{"formula": "aqueous-phase Si–N bond cleavage by H2O, assisted by H3PO4, at the Si(NH2)2-NH linkage of the ring Si(NH2)2NH(SiH2NH) (cluster model of silicon nitride)", "case": "3 further explicit waters, etchant at 1 mol/L, associative path", "xc": "ωB97M-V/SMD//B3LYP-D4", "remark": "this method missed its lab check; ωB97M-V's Si-N barriers are far below those from measured etch rates", "ΔE‡_elec(gas) contribution to ΔG‡ (25 °C) [kJ mol⁻¹]": 18.9, "implicit solvation contribution to the free energy barrier at 25 °C [kJ mol⁻¹]": -19.2, "ZPE contribution to ΔG‡ at 25 °C [kJ mol⁻¹]": 4.8, "thermal enthalpy part of the Gibbs energy barrier at 25 °C [kJ mol⁻¹]": -3.6, "entropy correction (-TΔS) to the Gibbs activation energy at 25 °C [kJ mol⁻¹]": 8.3}
{"formula": "the aqueous oxidation of the Si-Si bond of SiH(OH)-Si on an edge of a ten-atom cage cut from silicon and capped with H, as on a (100) face (a cluster model of silicon) by H2O2 with NH3", "case": "3 further explicit waters, etchant at 1 mol/L, its parts already together, multistep oxidation", "xc": "ωB97M-V/SMD//B3LYP-D4", "remark": "this method missed its lab check", "ΔE‡_elec(gas) contribution to ΔG‡ (25 °C) [kJ mol⁻¹]": -15.3, "implicit solvation contribution to the free energy barrier at 25 °C [kJ mol⁻¹]": -11.2, "ZPE contribution to ΔG‡ at 25 °C [kJ mol⁻¹]": 13.2, "thermal enthalpy part of the Gibbs energy barrier at 25 °C [kJ mol⁻¹]": -2.5, "entropy correction (-TΔS) to the Gibbs activation energy at 25 °C [kJ mol⁻¹]": 63.7}
{"formula": "aqueous reaction Si(NHSiH3)(NH2)2-NH2 + H3PO4 + H3O⁺ (Si–N cleavage, silicon nitride cluster model)", "case": "3 further explicit waters, etchant at 1 mol/L, its parts already together, associative path", "xc": "ωB97M-V/SMD//B3LYP-D4", "remark": "this method missed its lab check; ωB97M-V's Si-N barriers are far below those from measured etch rates", "ΔE‡_elec(gas) contribution to ΔG‡ (25 °C) [kJ mol⁻¹]": -66.4, "implicit solvation contribution to the free energy barrier at 25 °C [kJ mol⁻¹]": 119.9, "ZPE contribution to ΔG‡ at 25 °C [kJ mol⁻¹]": -17.3, "thermal enthalpy part of the Gibbs energy barrier at 25 °C [kJ mol⁻¹]": 1.8, "entropy correction (-TΔS) to the Gibbs activation energy at 25 °C [kJ mol⁻¹]": -4.6}
{"formula": "the aqueous oxidation of the Si-Si bond of SiH-Si under the dimer of a nine-atom cage cut from Si(100) and capped with H (a cluster model of silicon) by peracetic acid", "case": "3 further explicit waters, etchant at 1 mol/L, multistep oxidation", "xc": "ωB97M-V/SMD//B3LYP-D4", "remark": "this method missed its lab check", "ΔE‡_elec(gas) contribution to ΔG‡ (25 °C) [kJ mol⁻¹]": 101.5, "implicit solvation contribution to the free energy barrier at 25 °C [kJ mol⁻¹]": -45.5, "ZPE contribution to ΔG‡ at 25 °C [kJ mol⁻¹]": -2.6, "thermal enthalpy part of the Gibbs energy barrier at 25 °C [kJ mol⁻¹]": 0.6, "entropy correction (-TΔS) to the Gibbs activation energy at 25 °C [kJ mol⁻¹]": 54.4}
{"formula": "aqueous Ge–N bond cleavage by H2O in GeF3-NHGe(OH)3 (oxidized Ge nitride surface cluster)", "case": "3 further explicit waters, in pure water, associative path", "xc": "ωB97M-V/SMD//B3LYP-D4", "remark": "this method missed its lab check", "ΔE‡_elec(gas) contribution to ΔG‡ (25 °C) [kJ mol⁻¹]": -14.0, "implicit solvation contribution to the free energy barrier at 25 °C [kJ mol⁻¹]": 64.3, "ZPE contribution to ΔG‡ at 25 °C [kJ mol⁻¹]": -6.6, "thermal enthalpy part of the Gibbs energy barrier at 25 °C [kJ mol⁻¹]": -0.2, "entropy correction (-TΔS) to the Gibbs activation energy at 25 °C [kJ mol⁻¹]": -1.1}
{"formula": "aqueous oxidation of the Si-Si bond of Si(OH)3-Si(OH)3 (a cluster model of silicon) by peracetic acid", "case": "3 further explicit waters, etchant at 1 mol/L, multistep oxidation", "xc": "ωB97M-V/SMD//B3LYP-D4", "remark": "this method missed its lab check", "ΔE‡_elec(gas) contribution to ΔG‡ (25 °C) [kJ mol⁻¹]": -2.0, "implicit solvation contribution to the free energy barrier at 25 °C [kJ mol⁻¹]": 13.3, "ZPE contribution to ΔG‡ at 25 °C [kJ mol⁻¹]": 11.9, "thermal enthalpy part of the Gibbs energy barrier at 25 °C [kJ mol⁻¹]": -7.2, "entropy correction (-TΔS) to the Gibbs activation energy at 25 °C [kJ mol⁻¹]": 71.3}
{"formula": "reaction Si(OSiH3)2(OH)-OH + HF + H3PO4 (aq, Si-O cleavage, SiO2 cluster model)", "case": "3 further explicit waters, etchant at 1 mol/L, its parts already together, associative path", "xc": "ωB97M-V/SMD//B3LYP-D4", "remark": "this method missed its lab check", "ΔE‡_elec(gas) contribution to ΔG‡ (25 °C) [kJ mol⁻¹]": -73.4, "implicit solvation contribution to the free energy barrier at 25 °C [kJ mol⁻¹]": 52.8, "ZPE contribution to ΔG‡ at 25 °C [kJ mol⁻¹]": 15.1, "thermal enthalpy part of the Gibbs energy barrier at 25 °C [kJ mol⁻¹]": -5.9, "entropy correction (-TΔS) to the Gibbs activation energy at 25 °C [kJ mol⁻¹]": 71.0}
{"formula": "aqueous Si–O cleavage of Si(OH)F2-OH by the HF/H3O⁺ pair", "case": "3 further explicit waters, etchant at 1 mol/L, its parts already together, associative path", "xc": "ωB97M-V/SMD//B3LYP-D4", "remark": "this method missed its lab check", "ΔE‡_elec(gas) contribution to ΔG‡ (25 °C) [kJ mol⁻¹]": 13.7, "implicit solvation contribution to the free energy barrier at 25 °C [kJ mol⁻¹]": -35.4}
{"formula": "Si-O bond-breaking step in wet etching of Ti silicate by aqueous HF (cluster model Si(OH)3-OTi(OH)3)", "case": "3 further explicit waters, etchant at 1 mol/L, associative path", "xc": "ωB97M-V/SMD//B3LYP-D4", "remark": "this method missed its lab check; the metal has fewer neighbors than in many solids, so may react far more easily than its film; the metal may hold too few waters; forms with a further bridge, which can be much lower, were left out", "ΔE‡_elec(gas) contribution to ΔG‡ (25 °C) [kJ mol⁻¹]": -0.3, "implicit solvation contribution to the free energy barrier at 25 °C [kJ mol⁻¹]": 34.5, "ZPE contribution to ΔG‡ at 25 °C [kJ mol⁻¹]": -0.3, "thermal enthalpy part of the Gibbs energy barrier at 25 °C [kJ mol⁻¹]": -3.2, "entropy correction (-TΔS) to the Gibbs activation energy at 25 °C [kJ mol⁻¹]": 7.2}
{"formula": "Si–N bond cleavage by aqueous OH⁻ in the silicon nitride cluster model Si(NH2)3-NH2", "case": "no further explicit waters, etchant at 1 mol/L, associative path", "xc": "ωB97M-V/SMD//B3LYP-D4", "remark": "this method missed its lab check; with so few waters the barrier may be far off; ωB97M-V's Si-N barriers are far below those from measured etch rates", "ΔE‡_elec(gas) contribution to ΔG‡ (25 °C) [kJ mol⁻¹]": -108.5, "implicit solvation contribution to the free energy barrier at 25 °C [kJ mol⁻¹]": 152.4, "ZPE contribution to ΔG‡ at 25 °C [kJ mol⁻¹]": 4.7, "thermal enthalpy part of the Gibbs energy barrier at 25 °C [kJ mol⁻¹]": -2.7, "entropy correction (-TΔS) to the Gibbs activation energy at 25 °C [kJ mol⁻¹]": 32.6}
{"formula": "aqueous cleavage of the Si-H bond in Si(SiH3)F2-H (Si cluster model) by HF with H3O⁺", "case": "3 further explicit waters, etchant at 1 mol/L, its parts already together, associative path", "xc": "ωB97M-V/SMD//B3LYP-D4", "remark": "this method missed its lab check", "ΔE‡_elec(gas) contribution to ΔG‡ (25 °C) [kJ mol⁻¹]": 11.6, "implicit solvation contribution to the free energy barrier at 25 °C [kJ mol⁻¹]": 0.4, "ZPE contribution to ΔG‡ at 25 °C [kJ mol⁻¹]": 4.1, "thermal enthalpy part of the Gibbs energy barrier at 25 °C [kJ mol⁻¹]": 1.7, "entropy correction (-TΔS) to the Gibbs activation energy at 25 °C [kJ mol⁻¹]": 48.8}
{"formula": "aqueous cleavage of the Si-C bond of Si(OH)3-CH2F (a cluster model of a low-k film, as made or after a plasma) by HF2⁻", "case": "3 further explicit waters, etchant at 1 mol/L, associative path", "xc": "ωB97M-V/SMD//B3LYP-D4", "remark": "this method missed its lab check; B3LYP-D4 and ωB97M-V disagree, so the saddle may be misplaced", "ΔE‡_elec(gas) contribution to ΔG‡ (25 °C) [kJ mol⁻¹]": 10.1, "implicit solvation contribution to the free energy barrier at 25 °C [kJ mol⁻¹]": 62.4, "ZPE contribution to ΔG‡ at 25 °C [kJ mol⁻¹]": 4.4, "thermal enthalpy part of the Gibbs energy barrier at 25 °C [kJ mol⁻¹]": 1.9, "entropy correction (-TΔS) to the Gibbs activation energy at 25 °C [kJ mol⁻¹]": 49.0}
{"formula": "aqueous HO2⁻ oxidizing the Si-Si bond of the silicon model cluster SiF3-SiF3", "case": "3 further explicit waters, etchant at 1 mol/L, multistep oxidation", "xc": "ωB97M-V/SMD//B3LYP-D4", "remark": "this method missed its lab check", "ΔE‡_elec(gas) contribution to ΔG‡ (25 °C) [kJ mol⁻¹]": 62.5, "implicit solvation contribution to the free energy barrier at 25 °C [kJ mol⁻¹]": -32.3, "ZPE contribution to ΔG‡ at 25 °C [kJ mol⁻¹]": -2.8, "thermal enthalpy part of the Gibbs energy barrier at 25 °C [kJ mol⁻¹]": -3.0, "entropy correction (-TΔS) to the Gibbs activation energy at 25 °C [kJ mol⁻¹]": 7.9}
{"formula": "the aqueous cleavage of the Hf-O bond of HfF3-OHf(OH)3 (a cluster model of HfO2) by H2O2 (keeping its O-O bond)", "case": "3 further explicit waters, etchant at 1 mol/L, a path on which the metal first binds the new group", "xc": "ωB97M-V/SMD//B3LYP-D4", "remark": "this method missed its lab check; the metal has fewer neighbors than in many solids, so may react far more easily than its film; the metal may hold too few waters; ωB97M-V's barriers on metals are below measured ones; forms with a further bridge, which can be much lower, were left out", "ΔE‡_elec(gas) contribution to ΔG‡ (25 °C) [kJ mol⁻¹]": 78.9, "implicit solvation contribution to the free energy barrier at 25 °C [kJ mol⁻¹]": -19.8, "ZPE contribution to ΔG‡ at 25 °C [kJ mol⁻¹]": 1.0, "thermal enthalpy part of the Gibbs energy barrier at 25 °C [kJ mol⁻¹]": -4.8, "entropy correction (-TΔS) to the Gibbs activation energy at 25 °C [kJ mol⁻¹]": 10.1}
{"formula": "Ti–N bond cleavage in TiF3-NH2 (a cluster model of the oxidized titanium nitride surface) by F⁻ in aqueous solution", "case": "3 further explicit waters, etchant at 1 mol/L, a path on which the metal first binds the new group", "xc": "ωB97M-V/SMD//B3LYP-D4", "remark": "this method missed its lab check; the metal has fewer neighbors than in many solids, so may react far more easily than its film; the metal may hold too few waters; ωB97M-V's barriers on metals are below measured ones", "ΔE‡_elec(gas) contribution to ΔG‡ (25 °C) [kJ mol⁻¹]": 7.8, "ZPE contribution to ΔG‡ at 25 °C [kJ mol⁻¹]": 4.5, "thermal enthalpy part of the Gibbs energy barrier at 25 °C [kJ mol⁻¹]": -1.9, "entropy correction (-TΔS) to the Gibbs activation energy at 25 °C [kJ mol⁻¹]": 3.4}
{"formula": "SiGe etching by aqueous HF2⁻ plus NH4⁺ (cluster SiH(GeH3)(OH)-GeH3, Si-Ge bond broken)", "case": "3 further explicit waters, etchant at 1 mol/L, its parts already together, associative path", "xc": "ωB97M-V/SMD//B3LYP-D4", "remark": "this method missed its lab check; ωB97M-V's barriers for Ge and SiGe are far above those from measured etch rates", "ΔE‡_elec(gas) contribution to ΔG‡ (25 °C) [kJ mol⁻¹]": -25.2, "implicit solvation contribution to the free energy barrier at 25 °C [kJ mol⁻¹]": 14.7, "ZPE contribution to ΔG‡ at 25 °C [kJ mol⁻¹]": 11.1, "thermal enthalpy part of the Gibbs energy barrier at 25 °C [kJ mol⁻¹]": -2.4, "entropy correction (-TΔS) to the Gibbs activation energy at 25 °C [kJ mol⁻¹]": 58.4}